Simulation summary

HfZrTi2O8 in Pmmm, +2% biaxial strain in the (001) plane, other dimensions held
functional: r²SCAN
remark: doubtful
electron effective mass m*: 1.10 mₑ